r²SCAN on HSE06 geometries predicts that F_{O}–Y_{Ge} in alpha-quartz GeO2 (P3_121) (charge -1, spin 1/2, about C1 symmetry) (remark: this charge is never the stable one) has a net spin on all the F atoms of 0.13 electrons, a net spin on all the Ge atoms of 0.47 electrons, a net spin on all the O atoms of 0.36 electrons and a net spin on all the Y atoms of 0.04 electrons.

PBEsol on HSE06 geometries gives Zn on Ga's site next to interstitial F in wurtzite GaN (P63mc) (charge -1, spin 1/2, about Cs symmetry) a net spin on all the F atoms of 0.09 electrons, a net spin on all the Ga atoms of 0.01 electrons, a net spin on all the N atoms of 0.91 electrons and a net spin on all the Zn atoms of 0.01 electrons.

r²SCAN on HSE06 geometries gives Mg_{In}–F_{i} in bixbyite In2O3 (Ia-3) (charge -1, spin 1/2, on the In site with 6 O at a mean 2.18 Å, about C1 symmetry) (remark: a lower, rearranged state exists) a net spin on all the F atoms of 0.06 electrons, a net spin on all the In atoms of -0.01 electrons, a net spin on all the Mg atoms of -0.01 electrons and a net spin on all the O atoms of 0.96 electrons.

DFT-HSE06 predicts that F on O's site next to Y on Zr's site in monoclinic ZrO2 (P21/c) (charge +1, spin 1/2, on the O site with 3 Zr at a mean 2.09 Å, about C1 symmetry) has a net spin on all the F atoms of 0.00 electrons, a net spin on all the O atoms of 1.04 electrons, a net spin on all the Y atoms of 0.00 electrons and a net spin on all the Zr atoms of -0.04 electrons.

DD-PBE0 on HSE06 geometries gives V_{Ge}–F_{i} in Ge (at the measured lattice, charge -1, spin 1, about Cs symmetry) (remark: the ground state is unsure; probably depends on the cell's size) a net spin on all the F atoms of 0.05 electrons and a net spin on all the Ge atoms of 1.95 electrons.

PBEsol on HSE06 geometries predicts that F_{O}–Hf_{Y} in C-type Y2O3 (charge -1, spin 1/2, on the Y site with 6 O at a mean 2.28 Å, about C1 symmetry) has a net spin on all the F atoms of 0.01 electrons, a net spin on all the Hf atoms of 0.01 electrons, a net spin on all the O atoms of 0.37 electrons and a net spin on all the Y atoms of 0.62 electrons.

r²SCAN on HSE06 geometries predicts that F_{O}–W_{Hf} in HfZrO4 (Pc) (polar orthorhombic phase, Hf and Zr in alternate (001) planes, charge -1, spin 1, on the O site with 2 Hf and 1 Zr at a mean 2.11 Å, about C1 symmetry) has a net spin on all the F atoms of 0.04 electrons, a net spin on all the Hf atoms of 0.05 electrons, a net spin on all the O atoms of 0.40 electrons, a net spin on all the W atoms of 1.51 electrons and a net spin on all the Zr atoms of -0.01 electrons.